DFT results

harmonic transition-state theory on rev-vdW-DF2 run on surface step SiHCl3* → SiHCl2* + Cl* on the Ni termination of δ-Ni2Si(100) (cell axes b < a < c) covered beforehand with 2.9 CH2CHCH2 per nm², cell cross-section 1.05 nm^2 (remark: this method missed its lab check on clean surfaces' barriers; the layer rearranges into a higher form than its reference, and a lower one may exist; a pose with a barely broken bond is lower; an adsorbed state may be short-lived; the barrier may be too high, as the path starts above the reactants' lowest state) finished: decadic logarithm of the forward rate coefficient in s⁻¹ at 200 °C = 8.2, decadic logarithm of the forward rate coefficient in s⁻¹ at 300 °C = 9.0, decadic logarithm of the forward rate coefficient in s⁻¹ at 400 °C = 9.5
PBEsol on r2SCAN+rVV10 geometries run on (110)-oriented SrTiO3/CaTiO3 perovskite superlattice, 2/2 cation monolayers per period, no external stress, P-1 phase, a ≤ b in pseudocubic notation (remark: not checked against measurements) finished: avg. Sr Born effective charge (BEC, aa component) = 2.48 e, avg. Sr Born effective charge (BEC, bb component) = 2.52 e, mean strontium Born dynamical charge along c = 2.54 e, avg. Ca Born effective charge (BEC, aa component) = 2.46 e, avg. Ca Born effective charge (BEC, bb component) = 2.49 e, mean calcium Born dynamical charge along c = 2.49 e
optB88-vdW//rev-vdW-DF2 run on AlH3(N(CH3)3) adsorbed at the mixed Al–Ni termination of NiAl(110) in the presence of 3.2 pre-adsorbed PF3 per nm², cell cross-section 0.94 nm^2 (remark: the same calculation in rev-vdW-DF2 missed its lab check on clean surfaces) finished: E_ads (negative if bound) = -2.05 eV, change in adsorption energy relative to the clean surface (positive = weaker binding) = -0.22 eV
HSE06 on r2SCAN geometries run on non-crystalline Ga-Zn oxide of metal composition Ga:Zn = 1:2, O atom (bonded to 1 Ga and 2 Zn at 1.82 to 2.00 Å), pristine, quenched model 6 (remark: such values missed their lab check; a learned potential made the glass) finished: ¹⁷O quadrupolar coupling constant C_Q = 4.82 MHz
RPBE on rescaled r2SCAN geometries run on one additional O atom incorporated in an amorphous Ti47N33O20 matrix, one cell, maximum saddle on the easiest long-range path, surrounding Ti at 1.93, 2.00, 2.08, 2.15 Å, zero-point energy excluded (remark: not checked against measurements; an unconverged hop may be higher; exchange with the host's own atoms wasn't searched, and may be easier; for H in metallic glasses such barriers are mostly above the measured ones; a learned potential made the glass) finished: activation energy for permeation per atom relative to triplet O2 gas = -1.44 eV
r2SCAN+rVV10 run on Pt(111) with one fcc-bound O atom per four top-layer Pt atoms (2×2 periodicity), C atom (in C9H9O3Ru; bonded to 2 H, C and Ru; C-C 1.43 Å, C-Ru 2.18 Å) of the adsorbed product of the step Ru(dmbd)(CO)3 → C9H9O3Ru* + H* (Ru(dmbd)(CO)3 dissociates at a C-H bond of one of the diene's methyls; dmbd = 2,3-dimethylbutadiene), adsorption density 0.94 nm⁻² (remark: the program warned about the relaxation's electronic state; the product may have lower forms) finished: C–H bond length = 1.09 Å, z − z(top heavy atom of the adsorbate-free surface) = 3.3 Å
r2SCAN run on amorphous In-Ga oxide (In:Ga = 3:1), In atom (with a share of the trapped electrons; neighbours O at 2.09, 2.15, 2.16 and 2.27 Å; nearest metal In at 2.87 Å; 1.8 Å from the defect) at an O vacancy (charge 0; the missing O was bonded to 3 In and 1 Ga; nearest metals In at 1.8 Å, In at 2.0 Å, Ga at 2.1 Å, In at 2.7 Å and Ga at 3.7 Å) (remark: a learned potential made the glass; it may ionize in a larger cell) finished: gain ΔNs in sphere-integrated s-state occupation, referenced to the same atom in the defect-free system = 0.10
harmonic transition-state theory on optB88-vdW//rev-vdW-DF2 run on reaction Sc(Me-amd)Cp2* → Sc(CH3NC(CH3)NCH2)Cp2* + H* on Al/Sc-terminated Al3Sc(111) precovered with 15.3 Al per nm², 2.03 nm² cell, Me-amd: N,N'-dimethylacetamidinate (remark: the same calculation in rev-vdW-DF2 missed its lab check on clean surfaces' barriers; the surface itself rearranges; the layer rearranges into a higher form than its reference, and a lower one may exist; only an estimate, as no saddle converged; may be too fast, as any rise to the separated fragments isn't counted) finished: decadic logarithm of the forward rate coefficient in s⁻¹ at 200 °C = -2.7, decadic logarithm of the forward rate coefficient in s⁻¹ at 300 °C = -0.2, decadic logarithm of the forward rate coefficient in s⁻¹ at 400 °C = 1.6, base-10 logarithm of the reactive sticking coefficient at 300 °C = -8.4
HSE06 run on wurtzite AlN (P63mc), Mn(Al) defect, charge +1, spin 3/2, about Cs symmetry, nucleus: Al with 4 N at 1.87 to 1.94 Å, 3.13 Å from the atom with the most spin finished: ²⁷Al quadrupolar coupling constant = 4.90 MHz, asymmetry parameter η = 0.56, integrated spin magnetization in the atom's Voronoi volume = 0.006 electrons, atomic s spin population ρs (PAW sphere) = 0.002 electrons, site-projected net spin of p character (PAW sphere) = 0.003 electrons
HSE06 on r2SCAN geometries run on GaN (P63mc), Co on Ga's site at the threading mixed (a+c) dislocation, Burgers vector 1/3⟨11-23⟩, line along [0001], glide plane (1-100), lowest core structure found, one defect per 10.4 Å of line (remark: the same calculation in r2SCAN missed its lab check in Si; may not be converged with the cell's size; the clean core glided as it trapped holes) finished: segregation energy to the dislocation with EF at VBM + 1 eV, sign chosen so that positive means attraction = 1.18 eV, segregation energy to the dislocation with EF at VBM + 2.79 eV, sign chosen so that positive means attraction = 0.86 eV
HISS run on diamond cubic Si (Fd-3m), Zn(Si)–C(i), net magnetization 0 μB (q = 0), 1 μB (q = -1), metastable geometry for q = -1 (remark: it has rearranged away from the named sites; the same atoms are lower as another defect; one charge would lose its carrier to a band) finished: configuration coordinate displacement ΔQ for the 0/-1 transition = 2.65 amu^½ Å, largest single-atom relaxation between charge states 0 and -1 = 0.27 Å
DD-r2SCAN run on zinc-blende GaAs (F-43m), Sb on Ga's site, in its lowest form at each charge finished: relaxation volume in charge state 0 = 21.3 Å³, strain derivative of the formation energy in charge state 0 under tensile biaxial strain in the (001) plane = -114 meV/%, formation energy change per unit tensile strain under [110] uniaxial stress, defect charge 0 = -56 meV/%